Computed values

In4Bi (Cmce)
functional: r²SCAN+rVV10
lightness in the CIE L*a*b* color space: 91
a* coordinate in CIELAB color space: 1
CIELAB b*: 0.00
chroma (C*_ab): 1

Zr5MoN6 (C2/m)
functional: r²SCAN
Bader partial charge averaged over Zr sites: 2.05 e
Bader partial charge averaged over Mo sites: 1.17 e
Bader partial charge averaged over N sites: -1.90 e

BaAg4In4 (P42/nmc)
functional: r²SCAN
width of the photon-energy range with hyperbolic dispersion: 0.00 eV
average interband ε₂ between 800 and 2500 nm: 43

BaSr2Eu2Cl10 (I4/mmm)
functional: r²SCAN+rVV10
saturation magnetic polarisation J_s: 0.38 T

Ca3Au2Sn3 (Cmcm)
functional: r²SCAN
ε_2^inter(3 eV): 12
ε_2^inter(5 eV): 5.3

PmPuBr5 (P21/m)
functional: r²SCAN+rVV10
net non-4f magnetic moment: 6 μB per formula unit
magnetization excluding 4f moments: 0.33 T

Mg2AgGe2 (P4/mbm)
functional: r²SCAN
Bader partial charge averaged over Mg sites: 1.59 e
Bader partial charge averaged over Ag sites: -0.46 e
Bader partial charge averaged over Ge sites: -1.36 e

ordered Ta0.5Nb0.5O2 (Cmmm)
functional: r²SCAN
elastic stiffness C11: 553 GPa
elastic stiffness C12: 50.3 GPa
elastic stiffness C13: 198 GPa
elastic stiffness C22: 605 GPa
elastic stiffness C23: 169 GPa
elastic stiffness C33: 367 GPa

NdNiSn (Pnma)
functional: r²SCAN
reflectance (λ = 450 nm): 44 %
reflectance (λ = 550 nm): 42 %
reflectance (λ = 633 nm): 46 %
reflectance (λ = 650 nm): 47 %

AgBiPtS3 (P212121)
functional: r²SCAN+SOC
r2SCAN band gap with spin-orbit coupling: 0.67 eV

FrPtTeO6 (P312)
functional: r²SCAN
magnitude of the Pt spin magnetic moment with spin-orbit coupling: 0.29 μB
total spin moment M_spin with spin–orbit coupling (SOC): 0.94 μB per formula unit

La9Ga4 (I4/m)
functional: r²SCAN
elastic stiffness C16: -4.1 GPa

Cu2InGeTe4 (I-42m)
functional: r²SCAN+rVV10
E_form: -0.14 eV/atom

AgAu6Al2 (C2/m)
functional: r²SCAN
N(E_F): 0.28 per eV per atom

K3PmCl6 (P21/c)
functional: r²SCAN+rVV10
nearest-neighbour Pm–Cl distance: 2.71 Å
nearest-neighbour K–Cl distance: 3.02 Å

Yb(NH2)2 (I41/amd)
functional: r²SCAN
magnitude of C_Q(H): 0.249 MHz
H NQR frequency ν_NQR (highest line): 0.192 MHz